{"formula": "BaMg", "case": "slab model of the (101) surface, around 12 Å in thickness", "xc": "vdW-DF-cx", "average DOS within approximately ±0.2 eV of the Fermi level [states/eV per atom]": 1.071}
{"formula": "hexagonal Sc2InN (10-10)", "sg": "P63/mmc, No. 194", "case": "11.2-Å-thick slab", "xc": "r2SCAN", "average DOS within approximately ±0.2 eV of the Fermi level [states/eV per atom]": 0.627}
{"formula": "orthorhombic LaNiGe2 (0 0 1)", "sg": "Pnma, No. 62", "case": "5.2-Å-thick slab", "xc": "LDA", "remark": "doubtful", "average DOS within approximately ±0.2 eV of the Fermi level [states/eV per atom]": 0.568}
{"formula": "tetragonal Ta2Pt (1 0 1)", "sg": "I4/mmm, No. 139", "case": "13.7-Å-thick slab", "xc": "vdW-DF-C09", "average DOS within approximately ±0.2 eV of the Fermi level [states/eV per atom]": 0.811}
{"formula": "tetragonal Co2ZnSi (1 1 0)", "sg": "P4/mmm, No. 123", "case": "11.4-Å-thick slab", "xc": "optPBE-vdW", "average DOS within approximately ±0.2 eV of the Fermi level [states/eV per atom]": 0.697}
{"formula": "trigonal Co2GaGe2 (0001)", "sg": "P-3m1, No. 164", "case": "9.4-Å-thick slab", "xc": "r2SCAN", "average DOS within approximately ±0.2 eV of the Fermi level [states/eV per atom]": 0.531}
{"formula": "tetragonal V4W3Cr (1 1 0)", "sg": "P4/mmm, No. 123", "case": "6.4-Å-thick slab", "xc": "HSE06", "average DOS within approximately ±0.2 eV of the Fermi level [states/eV per atom]": 0.769}
{"formula": "rhombohedral Sc2N", "sg": "R-3m, No. 166", "xc": "SOGGA", "average DOS within approximately ±0.2 eV of the Fermi level [states/eV per atom]": 0.847}
{"formula": "orthorhombic Ca2PtAu", "sg": "Amm2, No. 38", "xc": "r2SCAN+SOC", "average DOS within approximately ±0.2 eV of the Fermi level [states/eV per atom]": 0.352, "Fermi velocity averaged over the Fermi surface [10⁵ m/s]": 6.637}
{"formula": "Ti5RhSb2", "sg": "I4/mcm", "case": "(101) surface, 6.9 Å film", "xc": "r2SCAN", "average DOS within approximately ±0.2 eV of the Fermi level [states/eV per atom]": 1.238}
{"formula": "rhombohedral Rh3Al4", "sg": "R-3m, No. 166", "xc": "vdW-DF3-opt1", "average DOS within approximately ±0.2 eV of the Fermi level [states/eV per atom]": 0.472}
{"formula": "tetragonal ordered TaW0.5Mo1.5N2 (1 1 0)", "sg": "P4mm, No. 99", "case": "6.4-Å-thick slab", "xc": "PBEsol", "average DOS within approximately ±0.2 eV of the Fermi level [states/eV per atom]": 0.597}